[optB88-vdW] Ta5Nb4 [Fmmm] (remark: doubtful: it includes the strain energy of another functional's geometry): E_form = 0.0 eV per atom
[DFT (LDA)] Hf4NiP [P4/mcc] (remark: doubtful: it includes the strain energy of another functional's geometry): E_form = -0.7 eV per atom
[DFT-PBEsol] rock-salt scandium bismuthide [Fm-3m]: E_form = -0.7 eV per atom
[DFT-PBEsol] Ba5N2SeS [Cm] (remark: doubtful: two programs disagree under PBEsol): E_form = -1.2 eV per atom
[DFT (r2SCAN)] CoRu5Sn6 [C2/m]: E_form = 0.0 eV per atom
[TM] BaPdP [P63/mmc]: E_form = -0.9 eV per atom
[optPBE-vdW] Cu2ZnGeS3Te [Aem2] (remark: doubtful: it includes the strain energy of another functional's geometry): E_form = -0.4 eV per atom
[DFT (r2SCAN)] In5N2As2Sb [R3m]: E_form = 0.0 eV per atom